First-principles data

TiPtAg in #107 | DFT-r2SCAN | calculated density: 12.02 g/cm3 | average nearest-neighbor distance: 2.691 angstrom | lattice constant a: 3.340 angstrom | c: 8.691 angstrom | mean Pt-site bond distance (CN = 9): 2.747 angstrom
Rb$_{3}$Bi$_{3}$Te$_{2}$SSe$_{3}$ in #8 | DFT-r2SCAN | calculated density: 5.728 g/cm3 | average nearest-neighbor distance: 3.052 angstrom | lattice constant a: 7.589 angstrom | b lattice parameter: 13.18 angstrom | c: 8.554 angstrom | interaxial angle β in the conventional cell: 107.5 degrees